Task: estimate the hybrid DFT (HSE06) result for the (111) face of WMo (Fd-3m, cubic) (film 3.6 angstroms in thickness) (remark: doubtful: it includes the strain energy of another functional's geometry).
Answer: surface energy γ 3.85 J/m2

Q: What does vdW-DF3-opt2 give for the (100) face of YTaO$_4$ (yttrium tantalate) (Pmn2$_1$, orthorhombic) (film 8.9 angstroms in thickness) (remark: doubtful: it includes the strain energy of another functional's geometry)?
A: The surface energy γ is 1.26 J/m2.

Q: What does EAM (force field) give for the (010) face of Mo$_3$Ag (Cmmm, orthorhombic) (film 8.7 angstroms in thickness)?
A: The surface energy γ is 1.74 J/m2.

Q: What does hybrid DFT (HSE06) give for the (010) surface of Pd2NiTe2 (Ibam) (5.6 Å film) (remark: doubtful: it includes the strain energy of another functional's geometry)?
A: The surface energy γ is 0.25 J/m2.

Q: What does MACE-MPA-0 (machine-learned potential) give for the (11-20) face of RuCo$_2$PtAl$_4$ (R-3m, rhombohedral) (film 10.3 angstroms in thickness)?
A: The surface energy γ is 1.78 J/m2.

Task: estimate the DFT (LDA) result for the (110) face of Cs$_2$Rh$_2$NiS$_4$ (Fmmm, orthorhombic) (film 5.1 angstroms in thickness) (remark: doubtful: it includes the strain energy of another functional's geometry).
Answer: surface energy γ 0.99 J/m2

Q: What does DFT (r2SCAN) give for the (110) face of Ir$_5$Pt (P4/mmm, tetragonal) (film 3.8 angstroms in thickness)?
A: The surface energy γ is 2.92 J/m2.

Task: estimate the WC result for the (100) surface of SrVCoP2 (I-4m2) (7.6 Å film) (remark: doubtful: it includes the strain energy of another functional's geometry).
Answer: surface energy γ 1.63 J/m2

Q: What does DFT (PBEsol) give for the (001) face of AgCu$_4$ (C2/m, monoclinic) (film 8.2 angstroms in thickness)?
A: The surface energy γ is 1.85 J/m2.

Q: What does DFT (PBEsol) give for the (001) face of Au$_2$Cu$_3$ (Immm, orthorhombic) (film 14.6 angstroms in thickness)?
A: The surface energy γ is 1.20 J/m2.
Experiment gives Cu0.6Au0.4 (alloy) a mean surface energy of 0.93 J/m² (1123 K).

Q: What does MACE-MPA-0 (machine-learned potential) give for the (001) face of Au$_6$Cu$_5$ (Immm, orthorhombic) (film 17.8 angstroms in thickness)?
A: The surface energy γ is 0.93 J/m2.

Q: What does BEEF-vdW give for the (100) face of ScNb$_2$Si$_2$ (P4/mbm, tetragonal) (film 6.9 angstroms in thickness) (remark: doubtful: it includes the strain energy of another functional's geometry)?
A: The surface energy γ is 2.61 J/m2.

Q: What does vdW-DF-cx give for the (11-20) face of AlB2-type BaGa$_2$ (film 4.4 angstroms in thickness) (remark: doubtful: it includes the strain energy of another functional's geometry)?
A: The surface energy γ is 0.88 J/m2.

Task: estimate the DFT (PBEsol) result for the (11-20) face of Hf$_2$AlN (R-3m, rhombohedral) (film 6.3 angstroms in thickness).
Answer: surface energy γ 2.15 J/m2

Q: What does mBEEF give for the (100) face of Ni$_2$CuAl (I4/mmm, tetragonal) (film 9.3 angstroms in thickness) (remark: doubtful: it includes the strain energy of another functional's geometry)?
A: The surface energy γ is 2.12 J/m2.

Q: What does hybrid DFT (HSE06) give for the (010) face of NbRuP (Pnma, orthorhombic) (film 3.7 angstroms in thickness) (remark: doubtful: it includes the strain energy of another functional's geometry)?
A: The surface energy γ is 2.65 J/m2.

Q: What does SevenNet-l3i5 (machine-learned potential) give for the (100) face of InAl$_2$P$_2$As (I-4m2, tetragonal) (film 6.0 angstroms in thickness)?
A: The surface energy γ is 0.74 J/m2.

Q: What does SevenNet-l3i5 (machine-learned potential) give for the (110) face of CrMn$_2$Si (Fm-3m, cubic) (film 5.9 angstroms in thickness)?
A: The surface energy γ is 2.25 J/m2.

Task: estimate the DFT (r2SCAN) result for the (110) face of SrCuGe (I4$_1$md, tetragonal) (film 6.1 angstroms in thickness).
Answer: surface energy γ 0.87 J/m2

Task: estimate the EAM (force field) result for the (110) surface of Ta5Fe (P4/mmm) (6.7 Å film).
Answer: surface energy γ 2.05 J/m2

Task: estimate the OFR2 result for the (100) surface of Sr2CdO3 (Immm) (10.6 Å film) (remark: doubtful: it includes the strain energy of another functional's geometry).
Answer: surface energy γ 1.32 J/m2

Q: What does MS-B86bl give for the (110) face of Na$_5$H$_4$F (C2/m, monoclinic) (film 9.5 angstroms in thickness) (remark: doubtful: it includes the strain energy of another functional's geometry)?
A: The surface energy γ is 0.54 J/m2.

Task: estimate the BEEF-vdW result for the (110) surface of In2SbSe (P4/mmm) (8.9 Å film) (remark: doubtful: it includes the strain energy of another functional's geometry).
Answer: surface energy γ 0.30 J/m2

Task: estimate the MACE-MPA-0 (machine-learned potential) result for the (11-20) face of CoCu$_5$Al (R3m, rhombohedral) (film 3.8 angstroms in thickness).
Answer: surface energy γ 1.48 J/m2